Computed values

LuScS2Br2, Se substituting for Br (next to 2 Lu) in a sheet, 1 in 12; GGA-PBEsol; ionization potential (IP): 6.47 eV
yttrium(III) selenide (Y2Se3) [R-3c]; PET-OMat-S (machine-learned potential); single-crystal elastic constant C44: 26.39 GPa; Poisson's ratio from the Hill-averaged bulk and shear moduli: 0.336; speed of sound (longitudinal, polycrystalline): 4.281 km/s; transverse acoustic velocity vT in polycrystalline form: 2.127 km/s; ΘD (elastic): 231.0 K
Al2Cu4TiZn [P4/mmm], point defect Li(Zn), 1 of 4 replaced; HSE06; energy of substitution: -0.50 eV
ordered Cd0.2Zn0.8S [Imm2], (100) surface plane, 7.7-Å-thick slab; r²SCAN+D3(BJ); ionization potential (IP): 6.30 eV